Calculations on an a-Nd0.9Hf0.1O1.55 gate dielectric on GaN with r2SCAN (remark: a learned potential made the glass) yield a density of the dielectric of 6.84 g/cc and a high-frequency dielectric constant of the insulator of 4.13. With r2SCAN, we obtain for amorphous B2Si2O7 on GaN (remark: a learned potential made the glass) a density of the dielectric of 1.89 g/cc and a high-frequency dielectric constant of the insulator of 2.02. With r2SCAN, we obtain for an a-Ti0.7Mg0.3O1.7 gate dielectric on 4H-SiC (remark: a learned potential made the glass) a density of the dielectric of 3.35 g/cc and a high-frequency dielectric constant of the insulator of 4.26. Calculations on an a-Ho0.7Si0.3O1.65 gate dielectric on GaN with r2SCAN (remark: a learned potential made the glass) yield a density of the dielectric of 6.82 g/cc and a high-frequency dielectric constant of the insulator of 3.33. With r2SCAN, we obtain for an a-Sr0.6Y0.4O1.2 gate dielectric on 4H-SiC (remark: a learned potential made the glass) a density of the dielectric of 4.46 g/cc and a high-frequency dielectric constant of the insulator of 3.41. With r2SCAN, we obtain for amorphous Hf0.7Si0.3O1.71N0.19 on 4H-SiC (remark: a learned potential made the glass) a density of the dielectric of 6.62 g/cc and a high-frequency dielectric constant of the insulator of 3.49. With r2SCAN, we obtain for an a-Al0.5La0.5O0.91N0.39 gate dielectric on 4H-SiC (remark: a learned potential made the glass) a density of the dielectric of 4.84 g/cc and a high-frequency dielectric constant of the insulator of 4.09. Calculations on an a-Lu0.9La0.1O1.5 gate dielectric on GaN with r2SCAN (remark: a learned potential made the glass) yield a density of the dielectric of 8.95 g/cc and a high-frequency dielectric constant of the insulator of 3.77. Calculations on an a-Zn0.8Si0.2O1.2 gate dielectric on GaN with r2SCAN (remark: a learned potential made the glass) yield a density of the dielectric of 4.52 g/cc and a high-frequency dielectric constant of the insulator of 3.34. With r2SCAN, we obtain for an a-Al0.9Ba0.1O1.45 gate dielectric on GaN (remark: a learned potential made the glass) a density of the dielectric of 3.07 g/cc and a high-frequency dielectric constant of the insulator of 2.59. Calculations on an a-Ti0.7Nb0.3O2.15 gate dielectric on GaN with r2SCAN (remark: a learned potential made the glass) yield a density of the dielectric of 3.27 g/cc and a high-frequency dielectric constant of the insulator of 4.10. Calculations on an a-La2Sn2O7 gate dielectric on GaN with r2SCAN (remark: a learned potential made the glass) yield a density of the dielectric of 6.25 g/cc and a high-frequency dielectric constant of the insulator of 4.01.